Simulation summary

[DFT-HSE06] cubic intermetallic CaLaPdCu [No. 216]: electronic DOS in a window of about ±0.2 eV centered on the Fermi energy = 0.547 states/eV per atom, average Fermi velocity = 5.514 10⁵ m/s, Voigt–Reuss–Hill shear modulus = 22.85 GPa, Hill-averaged Young's modulus = 60.14 GPa, single-crystal elastic constant C11 = 88.28 GPa, single-crystal elastic constant C12 = 37.46 GPa